Simulation summary

Formula & Case & Theory & Remark & Result \\
\hline
amorphous oxide with a metal composition of In:Ga:Zn = 1:4:1 & O atom (neighbours Ga at 1.83 Å (which has 5 O), Ga at 1.93 Å (6 O), Zn at 2.10 Å (4 O), Ga at 2.12 Å (5 O); 3.88 Å from the defect) at an O vacancy (charge +2; the missing O was bonded to 1 In, 1 Ga and 1 Zn; nearest metals Zn at 2.2 Å, In at 2.4 Å, Ga at 2.7 Å, Ga at 3.2 Å and Ga at 3.8 Å), convolved with a 1 eV broadening function, energies calibrated on the observed peak of ZnO & LAK with a full core hole on r²SCAN geometries & not checked against measurements; a learned potential made the glass & peak cross-section of the O K-edge absorption (1st of 3 peaks) 1.08 Mb; peak cross-section of the O K-edge absorption (2nd of 3 peaks) 0.71 Mb; peak cross-section of the O K-edge absorption (3rd of 3 peaks) 0.58 Mb \\
zinc-blende SiGe & nearest-neighbor V_Si–H_i pair, ordered alloy, total magnetic moment 2 μB for q = -1 and 1 μB for q = -2 & DD-r²SCAN & the spin is unsure; such values missed their lab check & emission width at 0 K (hole capture at charge -2) 0.11 eV \\
NH2/NH-terminated β-Si3N4(0001) (6.0 NH2 nm⁻², 6.0 NH nm⁻²) & gain peak (mostly the symmetric N-H stretch of hydrogen-bonded NH2 bonded to Si) in the infrared difference spectrum (after less before, reacting groups only, field normal to the surface, 20 cm-1 line width) of the step Ru(dmbd)(CO)3 → Ru(dmbd)(CO)2* + CO (dmbd = 2,3-dimethylbutadiene), lateral cell size 1.5 nm² & r²SCAN+rVV10 & not checked against measurements; the product may have lower forms & infrared intensity gained (per cell, as that of one line of the same height) 27 km/mol \\
aqueous-phase scission of the gallium–arsenic bond in Ga(OH)2(H2O)-AsH2 (a molecular model for GaAs) by the OH⁻ ion & no added explicit waters, c(etchant) = 1 mol dm⁻³, via hydrolysis & PBE0-D3(BJ)/SMD//B3LYP-D4 & this method missed its lab check; the metal has fewer neighbors than in many solids, so may react far more easily than its film; the metal may hold too few waters; with so few waters the barrier may be far off; ωB97M-V's barriers on metals are below measured ones & log10 of the Eyring rate per bond in s⁻¹ (25 °C, 1 mol/L of etchant) -4.5 \\
O vacancy with added F near the Al2O3/GaN(0001) interface & interface 1 between GaN (Ga face, (0001)) and amorphous Al2O3, 1.1 Å into the Al2O3 & DFT (r2SCAN) & one site in one model; not checked against measurements & binding energy (positive if bound) relative to a free F atom (charge 0 before and after) 5.54 eV \\
missing In atom near the interface of Al2O3 on In0.5Ga0.5As(001) terminated by cations & 3.3 Å into the In0.5Ga0.5As from interface 2, the lower cation-terminated (001) face of In0.5Ga0.5As against Al2O3, at a site bonded to 4 As & HISS & one site in one model; one charge is only metastable; the defect moves or rebonds away from this site; not converged with the cell's size; the same calculation in HSE06 missed its lab check & transition level above valence band of In0.5Ga0.5As (+3/+2) 1.04 eV \\
amorphous oxide with a metal composition of In:Ga:Zn = 1:1:4 & O atom (bonded to 1 Ga and 3 Zn at 1.89 to 2.17 Å), sample 5, generated by quenching, no defect introduced & r²SCAN with semicore states & such values missed their lab check; a learned potential made the glass & quadrupole coupling C_Q of ¹⁷O 2.53 MHz \\
GaN(0001), with three F for every four top Ga atoms & ligand transfer F* + Si(CH3)4 → CH3* + SiF(CH3)3, which hands CH3 to a top Ga atom (originally bonded to 3 N and 3 F), 1.40 nm² cell & rev-vdW-DF2//r²SCAN+rVV10 & not checked against measurements; the polar slab has an unscreened field & adsorption energy before reaction (negative if bound) -0.76 eV; reaction energy (from the separated reactants to the adsorbed products, before desorption) -1.33 eV \\